| Compound | Symmetry | Theory | Result | experiment |
|---|---|---|---|---|
| TmHg₂ | P6/mmm | r2SCAN | density 13.74 g/cm³; energy above competing phases 23 meV/atom; states at Fermi level 0.53 per eV per atom | - |
| NaSn₂Sb₂ | R3̄m | r2SCAN+rVV10 | density 5.52 g/cm³; energy above competing phases -6 meV/atom; cohesive energy 2.93 eV/atom; states at Fermi level 0.42 per eV per atom | - |
| PbSnI4 | P21/m | rev-vdW-DF2 | density 5.44 g/cm³; energy above competing phases 39 meV/atom | - |
| LiScAl6 | Fm-3m | r2SCAN | density 2.66 g/cm³; energy above competing phases 12 meV/atom; cohesive energy 3.67 eV/atom; states at Fermi level 0.32 per eV per atom | - |
| Ba3AgS3Cl | R3m | r2SCAN | density 4.31 g/cm³; energy above competing phases 74 meV/atom; cohesive energy 4.41 eV/atom | - |
| Li₃LuF₆ | C2 | r2SCAN+rVV10 | density 4.44 g/cm³; energy above competing phases 108 meV/atom; cohesive energy 5.08 eV/atom | - |
| Ba₂CuTeO₆ | I4/mmm | r2SCAN | density 6.85 g/cm³; energy above competing phases 7 meV/atom; cohesive energy 4.73 eV/atom | - |
| BaHgTeS | Cmc2₁ | vdW-DF-cx | density 6.72 g/cm³; energy above competing phases 1 meV/atom | - |
| double perovskite Sr₂InTaO₆ | - | r2SCAN | density 7.01 g/cm³; energy above competing phases -42 meV/atom; cohesive energy 6.08 eV/atom | - |
| TeO3 | Pnma | r2SCAN | density 6.18 g/cm³; energy above competing phases 17 meV/atom; cohesive energy 3.61 eV/atom | TeO3 (α): density = 5.07 g/cm³ |
| MgPd₂Cd | P4/mmm | r2SCAN | density 8.92 g/cm³; energy above competing phases 9 meV/atom; cohesive energy 3.34 eV/atom; states at Fermi level 0.24 per eV per atom | - |
| Mo₂BH | Cmcm | r2SCAN | density 8.80 g/cm³; cohesive energy 5.15 eV/atom; states at Fermi level 0.425 per eV per atom | - |